{"compound": "Cu3ZrZn2", "space_group": "P-3m1", "method": "DFT (LDA)", "remark": "doubtful: it includes the strain energy of another functional's geometry", "enthalpy of mixing ΔH_mix from the Pm-3m end members CuZr and CuZn [meV per atom]": -27.36}